[r²SCAN] rhombohedral Bi6 O12 Ta1 (space group R-3, no. 148): volume-specific absorption cross-section σ_abs/V of a small sphere in H₂O (400–700 nm) = 1.6 μm²/μm³, volume-specific absorption cross-section σ_abs/V of a small sphere in H₂O (700–1350 nm) = 4.1 μm²/μm³
[r2SCAN+rVV10] C3H5CuIN3S (space group P21/c): elastic constant C44 = 0.8 GPa, elastic constant C55 = 8.4 GPa, elastic constant C66 = 14.2 GPa, elastic constant C15 = -1.5 GPa, elastic constant C25 = 1.8 GPa, elastic constant C35 = -7.9 GPa
[r2SCAN+rVV10] K2BiScSe4 (space group P2/m): energy separation ΔE to the next valence band = 0.37 eV
[r2SCAN+rVV10] cubic Li1 Se8 Y5 (space group F-43m, no. 216): electron DOS effective mass = 0.87 m₀, conduction-band effective DOS at 300 K = 2e+19 cm^-3, energy separation between the two lowest conduction bands = 0.00 eV, effective mass of holes = 1.7 m₀, DOS effective mass m*_DOS (holes) = 3.6 m₀, valence-band effective DOS at 300 K = 1.7e+20 cm^-3